{"compound": "Sc4AlInN6", "space_group": "Cmmm", "method": "PET-OMat-S+D3(BJ) (machine-learned potential)", "bulk modulus K [GPa]": 201}
{"compound": "MgPtAs", "space_group": "F-43m, cubic", "system": "Vac_{Mg}[0] center, 48-atom simulation cell, with respect to the elemental phases", "method": "PBEsol", "remark": "doubtful", "E_f [eV]": 1.05}
{"compound": "(100)-oriented TaNiP surface", "space_group": "Pnma, orthorhombic", "system": "film thickness 6.0 Å", "method": "r2SCAN", "surface energy σ [J/m^2]": 2.58}
{"compound": "(110)-oriented K3BP2 surface", "space_group": "C2/c, monoclinic", "system": "film thickness 6.2 Å", "method": "HSE06", "VBM depth below vacuum [eV]": 3.22}
{"compound": "TaW5As6", "space_group": "Amm2", "method": "r2SCAN", "crystallographic density D_x [g/cm3]": 13.35, "mean nearest-neighbor separation [Å]": 2.581, "cell length a [Å]": 12.96, "b-axis length [Å]": 3.274, "c-axis lattice parameter [Å]": 9.085, "average nearest-neighbor distance around W (CN = 5) [Å]": 2.612}
{"compound": "BaLaO", "space_group": "P4/nmm, tetragonal", "system": "Se_{O} center, substituted fraction x = 1/8", "method": "HSE06", "remark": "doubtful: a reported test of magnetic order or of stability may not show what is said of it", "density of states within about 0.4 eV of the Fermi energy [states/eV per atom]": 0.796}
{"compound": "(110)-oriented Zn2OS surface", "space_group": "I-42d, tetragonal", "system": "film thickness 3.5 Å", "method": "HSE12", "VBM depth below vacuum [eV]": 7.39}
{"compound": "(001)-oriented MnCo5Ga6 surface", "space_group": "Immm, orthorhombic", "system": "film thickness 6.0 Å", "method": "PBEsol", "WF [eV]": 4.84}
{"compound": "stannite-type CZGSe", "system": "Nb_{Cu} center, substituted fraction x = 1/8", "method": "HSE06", "energy of substitution [eV]": 2.11}
{"compound": "BaZnInGa2", "space_group": "Imm2", "system": "(100) surface, 11.3 Å film", "method": "r2SCAN", "remark": "doubtful", "density of states within about 0.2 eV of the Fermi energy [states/eV per atom]": 0.418}
{"compound": "(110)-oriented Ag4Zn2Ga5 surface", "space_group": "C2/m, monoclinic", "system": "film thickness 8.7 Å", "method": "MACE-MPA-0 (machine-learned potential)", "surface energy σ [J/m^2]": 0.60}
{"compound": "Na5CuO2Te", "space_group": "P4/mmm", "system": "I substituting for Te, 1 in 4", "method": "r2SCAN", "energy of substitution [eV]": 0.55}
{"compound": "Y3Zn4Al7", "space_group": "P-1", "system": "neutral Y-on-Al antisite (next to 5 Al, 2 Y and 3 Zn), 28-atom cell", "method": "r2SCAN", "average outward movement of the atoms coordinating the defect site [Å]": 0.099, "largest host-atom relaxation distance [Å]": 0.534}
{"compound": "InGa6Sb7", "space_group": "P1, triclinic", "system": "Cd_{Ga} center (site 1 of 3), substituted fraction x = 1/12", "method": "r2SCAN", "remark": "doubtful", "energy of substitution [eV]": 0.57}
{"compound": "(100)-oriented KCd2F5 surface", "space_group": "Immm, orthorhombic", "system": "film thickness 5.2 Å", "method": "HISS", "theoretical electronic band gap [eV]": 5.76}
{"compound": "Pb2HgO2Cl2", "space_group": "C2/m, monoclinic", "method": "r2SCAN", "average nearest-neighbor distance around Pb (CN = 3) [Å]": 2.396}